Simulation summary

CHCNH* → CNH* + CH* on Rh(111) by harmonic transition-state theory on RPBE//rev-vdW-DF2 → log10 k$_f$(200 °C) in s⁻¹ 6.1, log10 k$_f$(300 °C) in s⁻¹ 7.4, log10 k$_f$(400 °C) in s⁻¹ 8.3, log10 of the site-normalized backward rate constant in s⁻¹ at unit coverages, 300 °C 0.2
CCHCHCHC(ads) → CCHCCHC(ads) + H(ads) on the Ru(0001) surface by harmonic transition-state theory on rev-vdW-DF2 (remark: this method missed its lab check on barriers) → log10 k$_f$(200 °C) in s⁻¹ 2.6, log10 k$_f$(300 °C) in s⁻¹ 4.5, log10 k$_f$(400 °C) in s⁻¹ 5.8, log10 of the site-normalized backward rate constant in s⁻¹ at unit coverages, 300 °C 8.0
CH$_3$CHCH$_3$* dissociation into CH$_3$CCH$_3$* and H* on the Si-terminated C49-TiSi$_2$(021) surface (a < c < b) by harmonic transition-state theory on r²SCAN+rVV10//rev-vdW-DF2 (remark: the same calculation in rev-vdW-DF2 missed its lab check on barriers; the saddle has no imaginary mode on a rigid slab) → log10 k$_f$(200 °C) in s⁻¹ 1.8, log10 k$_f$(300 °C) in s⁻¹ 3.7, log10 k$_f$(400 °C) in s⁻¹ 5.0, log10 of the site-normalized backward rate constant in s⁻¹ at unit coverages, 300 °C 8.5
scission of surface-bound COH into surface-bound OH and a carbon adatom on the Al/Rh termination of RhAl(110) by harmonic transition-state theory on optB88-vdW//rev-vdW-DF2 (remark: the same calculation in rev-vdW-DF2 missed its lab check on barriers) → log10 k$_f$(200 °C) in s⁻¹ 3.6, log10 k$_f$(300 °C) in s⁻¹ 5.2, log10 k$_f$(400 °C) in s⁻¹ 6.3, log10 of the site-normalized backward rate constant in s⁻¹ at unit coverages, 300 °C 5.9
reaction Mo(EtCp)2* → Mo(cyclo[C(CHCH3)CHCHCHCH])(EtCp)* + H* on Mo(110) by harmonic transition-state theory on RPBE//rev-vdW-DF2 → log10 k$_f$(200 °C) in s⁻¹ 8.0, log10 k$_f$(300 °C) in s⁻¹ 8.9, log10 k$_f$(400 °C) in s⁻¹ 9.5, log10 of the site-normalized backward rate constant in s⁻¹ at unit coverages, 300 °C 3.5
CFO(ads) → CF(ads) + O(ads) on the Ir(211) surface by harmonic transition-state theory on rev-vdW-DF2 (remark: this method missed its lab check on barriers) → log10 k$_f$(200 °C) in s⁻¹ -4.1, log10 k$_f$(300 °C) in s⁻¹ -1.2, log10 k$_f$(400 °C) in s⁻¹ 0.8, log10 of the site-normalized backward rate constant in s⁻¹ at unit coverages, 300 °C -1.8
reaction Ti(N(CH3)2)2* → Ti(CH3NCH2)(N(CH3)2)* + H* on N/Ti-terminated TiN(100) by harmonic transition-state theory on RPBE//rev-vdW-DF2 (remark: the barrier may be too low, as DFT didn't follow the whole path) → log10 k$_f$(200 °C) in s⁻¹ 8.2, log10 k$_f$(300 °C) in s⁻¹ 9.0, log10 k$_f$(400 °C) in s⁻¹ 9.7, log10 of the site-normalized backward rate constant in s⁻¹ at unit coverages, 300 °C 13.1
bond-breaking step that turns adsorbed CHNH into adsorbed HCN plus hydrogen adatom on Co/Si-terminated CoSi$_2$(110) by harmonic transition-state theory on optB88-vdW//rev-vdW-DF2 (remark: the same calculation in rev-vdW-DF2 missed its lab check on barriers) → log10 k$_f$(200 °C) in s⁻¹ 0.7, log10 k$_f$(300 °C) in s⁻¹ 2.9, log10 k$_f$(400 °C) in s⁻¹ 4.5, log10 of the site-normalized backward rate constant in s⁻¹ at unit coverages, 300 °C 7.7
the reaction AlH2(Cp)* → AlH2* + (Cp)* on Al-terminated Al3Ta(110) by harmonic transition-state theory on optB88-vdW//rev-vdW-DF2 (remark: the same calculation in rev-vdW-DF2 missed its lab check on barriers) → log10 k$_f$(200 °C) in s⁻¹ 4.0, log10 k$_f$(300 °C) in s⁻¹ 5.6, log10 k$_f$(400 °C) in s⁻¹ 6.8, log10 of the site-normalized backward rate constant in s⁻¹ at unit coverages, 300 °C 10.4, log10 of the reaction probability per gas-surface collision at 300 °C 0.0
CH$_3$C(CH)N* → CH$_3$CN* + CH* on W(110) by harmonic transition-state theory on RPBE//rev-vdW-DF2 → log10 k$_f$(200 °C) in s⁻¹ 6.3, log10 k$_f$(300 °C) in s⁻¹ 7.6, log10 k$_f$(400 °C) in s⁻¹ 8.4, log10 of the site-normalized backward rate constant in s⁻¹ at unit coverages, 300 °C -2.1
CH$_3$CH(CH)NC(CH$_3$)N* + O* → CH$_3$CH(C)NC(CH$_3$)N* + OH* step on the (0001) surface of Co by harmonic transition-state theory on optB88-vdW//rev-vdW-DF2 (remark: the same calculation in rev-vdW-DF2 missed its lab check on barriers) → log10 k$_{fwd}$ (s⁻¹ per site, unit coverages) at 200 °C -0.7, log10 k$_{fwd}$ (s⁻¹ per site, unit coverages) at 300 °C 1.7, log10 k$_{fwd}$ (s⁻¹ per site, unit coverages) at 400 °C 3.5, log10 of the site-normalized backward rate constant in s⁻¹ at unit coverages, 300 °C 1.9
BN(C(CH$_3$)(NCH$_3$))(CH$_3$)* + H* formation from BHN(C(CH$_3$)(NCH$_3$))(CH$_3$)* on a (111)-oriented Cu surface by harmonic transition-state theory on RPBE//rev-vdW-DF2 → log10 k$_f$(200 °C) in s⁻¹ 12.0, log10 k$_f$(300 °C) in s⁻¹ 12.4, log10 k$_f$(400 °C) in s⁻¹ 12.7, log10 of the site-normalized backward rate constant in s⁻¹ at unit coverages, 300 °C 10.5